Simulation summary

| compound | space group | method | lowest optical phonon frequency at Γ (imaginary shown as negative) [1/cm] |
|---|---|---|---|
| In3Ga5Se5S3 | P3m1 | PET-OMat-S+D3(BJ) (machine-learned potential) | 12.70 |
| Ga2AlB2N5 | R3m | PET-MAD-S 1.6 (machine-learned potential) | 61.59 |
| NbVRu3Sn2 | R3m | PET-OMAD-S (machine-learned potential) | 109.6 |
| HfMn2P2 | I4/mmm | PBEsol | 108.8 |